crystal, space group, case, functional, remark, result
AgGaGeS4, #82, -, PBEsol, -, K0 39 GPa
Ba2AuAs, R-3m, -, HSE06, -, electron effective mass 0.30 m_e
hexagonal Sb2Te, -, -0.8% [1-100] uniaxial strain, r2SCAN+D3(BJ), -, DOS within ~0.2 eV of EF 0.073 states/eV per atom; total energy per atom referenced to zero strain 0.318 meV/atom; uniaxial stress σ (positive in tension) -0.379 GPa
LaAuAsH, #156, -, PBEsol+D3(BJ)+SOC, -, calculated electronic band gap 0.48 eV
ScVO3, R3c, -, MACE-MPA-0 (machine-learned potential), -, aggregate shear-wave velocity VS 4.102 km s⁻¹; θD from the mean sound velocity 609.9 K
BaGaAlS4, P4/nbm, -, HLE16, -, electron effective mass 0.49 m_e
CoNi4Al5, #123, -, PET-OMat-S (machine-learned potential), -, E_form -0.64 eV per atom
PdPt2Bi2, R-3m, +1% biaxial strain in the (0001) plane, r²SCAN, without LO-TO splitting, highest Γ-point phonon frequency 161 1/cm
BaGa2O4, #40, -, PBEsol+D3, -, electron effective mass 0.36 m_e
B20 PdAl, -, -, PBEsol, -, "speed of sound (longitudinal, polycrystalline) 5.857 km s⁻¹; aggregate shear-wave velocity VS 3.094 km s⁻¹; θD from the mean sound velocity 424.5 K"
RbScS2O8, P-3m1, -, SevenNet-0 (machine-learned potential), -, lowest zone-center optical phonon frequency (negative if imaginary) -51.12 1/cm
ordered Hf1.5Ti1.5MoGa2, #12, -, r2SCAN+SOC, -, cell volume per atom 16.9 Å³/atom